First-principles data

| Crystal | Case | Theory | Remark | Result |
|---|---|---|---|---|
| zincblende boron nitride | boron self-interstitial, total magnetic moment 1 μB for q = 0 and 0 μB for q = -1 | HSE06 + one-dimensional multiphonon theory | such values missed their lab check badly, and real capture can be far faster | electron capture cross-section σn at 300 K via direct multiphonon emission, defect charge q = 0 before capture 7.4e-19 cm²; electron capture cross-section σn at 150 K via direct multiphonon emission, defect charge q = 0 before capture 1e-18 cm²; electron capture cross-section σn at 450 K via direct multiphonon emission, defect charge q = 0 before capture 6.6e-19 cm²; direct multiphonon electron capture coefficient at 300 K for the defect in charge state 0 1.4e-11 cm³/s; activation energy of the electron capture cross-section near 300 K, charge state 0 -0.01 eV |
| C_O-H complex near the amorphous Al2O3/bixbyite In2O3(001) interface | 6.2 Å away from interface 1, within the bixbyite In2O3 | HSE | one site in one model; includes a wider rearrangement of the stack; an unsure charge correction; its depth differs with its charge; the passivant doesn't stay bonded at the defect; not checked against measurements | binding energy (positive if bound) relative to interstitial H 7.3 Å into the bixbyite In2O3 (Fermi level at the VBM of bixbyite In2O3) -1.05 eV; binding energy (positive if bound) relative to interstitial H 7.3 Å into the bixbyite In2O3 (Fermi level at mid-gap of bixbyite In2O3) -1.05 eV |